Cd3BiCl3 in Pm by vdW-DF3-opt2 => E$_{f}$ -0.70 eV per atom
YCrPd$_{6}$ in P4/mmm, #123 by PET-OMat-S (machine-learned potential) (remark: not the ground state) => E$_{f}$ -0.45 eV per atom
MgCoIr$_{2}$B in P4/mmm, #123 by HSE06 => E$_{f}$ -0.19 eV per atom
ScCrO$_{4}$ in I4$_{1}$/amd, #141, FM ordering by LDA (remark: doubtful: it includes the strain energy of another functional's geometry) => E$_{f}$ -2.78 eV per atom
Ti$_{5}$Al in P$\bar{6}$2m, #189 by LDA (remark: doubtful: it includes the strain energy of another functional's geometry) => E$_{f}$ -0.14 eV per atom
SrPtCuGe$_{2}$ in I$\bar{4}$m2, #119 by OFR2 (remark: doubtful: it includes the strain energy of another functional's geometry) => E$_{f}$ -0.58 eV per atom
mercury dichloride in P$\bar{3}$m1, #164 by rVV10 (remark: doubtful: it includes the strain energy of another functional's geometry) => E$_{f}$ -0.69 eV per atom; vs experiment: HgCl2 (Pnma): formation enthalpy -224 kJ/mol, or -0.774 eV/atom (298 K)
Fe$_{3}$Ni in P2/m, #10 by RPA@PBEsol (remark: doubtful: it includes the strain energy of another functional's geometry) => E$_{f}$ -0.03 eV per atom
NaRhSe$_{2}$ in R$\bar{3}$m, #166 by MACE-MPA-0 (machine-learned potential) => E$_{f}$ -0.68 eV per atom
Fr4ZnP2 in R-3m by r2SCAN => E$_{f}$ -0.45 eV per atom
In$_{4}$PAsSb$_{2}$ in Ama2, #40 by r2SCAN => E$_{f}$ -0.27 eV per atom
Mn$_{2}$Fe$_{2}$PdPt$_{5}$Ni$_{6}$ in Fmm2, #42 by PBEsol => E$_{f}$ -0.19 eV per atom
Y$_{2}$RePt$_{3}$Si$_{4}$ in P$\bar{4}$m2, #115 by SevenNet-0 (machine-learned potential) => E$_{f}$ -0.96 eV per atom
Sn$_{2}$C in Fm$\bar{3}$m, #225 by RPA@r2SCAN => E$_{f}$ 1.39 eV per atom
ordered Cd$_{0.125}$Hg$_{0.875}$Te in R3m, #160 by BEEF-vdW (remark: doubtful: it includes the strain energy of another functional's geometry) => E$_{f}$ -0.07 eV per atom
Ta$_{2}$Co$_{2}$AlAs in Ama2, #40 by r2SCAN => E$_{f}$ -0.46 eV per atom
K2Au4AsP in P1 by PBEsol => E$_{f}$ -0.26 eV per atom
W$_{4}$S$_{2}$Te$_{3}$Se$_{3}$ in Pm, #6 by HSE06 (remark: doubtful: it includes the strain energy of another functional's geometry) => E$_{f}$ -0.46 eV per atom
Co$_{8}$Ni in I4/mmm, #139 by HSE06 => E$_{f}$ -0.16 eV per atom
Cs$_{2}$MoCl$_{4}$IBr in I4mm, #107 by MACE-MPA-0 (machine-learned potential) => E$_{f}$ -1.44 eV per atom
AgScPt2Ga2 in P-3m1 by PBEsol => E$_{f}$ -0.75 eV per atom
Cu$_{2}$CaGeSe$_{4}$ in I$\bar{4}$2m, #121 by PBEsol => E$_{f}$ -0.60 eV per atom
Hf$_{3}$Zr$_{3}$PtPd in R3, #146 by PBEsol => E$_{f}$ -0.44 eV per atom
Sb$_{4}$S$_{3}$ in R$\bar{3}$m, #166 by MS-B86bl (remark: doubtful: it includes the strain energy of another functional's geometry) => E$_{f}$ -0.03 eV per atom
LuSe$_{5}$ in Cmcm, #63 by r2SCAN+D3(BJ) => E$_{f}$ -0.71 eV per atom
half-Heusler UPtSn by PBEsol => E$_{f}$ -0.39 eV per atom
In$_{4}$GaPSb$_{4}$ in R3m, #160 by r2SCAN => E$_{f}$ -0.18 eV per atom
W$_{8}$Pt in I4/mmm, #139 by optB86b-vdW (remark: doubtful: it includes the strain energy of another functional's geometry) => E$_{f}$ 0.10 eV per atom
Ca$_{3}$MgO$_{12}$ in C2, #5 by LDA (remark: doubtful: it includes the strain energy of another functional's geometry) => E$_{f}$ -1.70 eV per atom
La$_{2}$Ni$_{4}$InSi$_{3}$ in P$\bar{4}$m2, #115 by SevenNet-l3i5 (machine-learned potential) => E$_{f}$ -0.67 eV per atom
LiY$_{2}$OsO$_{6}$ in P2$_{1}$/c, #14 by SevenNet-0 (machine-learned potential) => E$_{f}$ -2.49 eV per atom
HgPbF$_{6}$ in R$\bar{3}$, #148 by r2SCAN => E$_{f}$ -1.90 eV per atom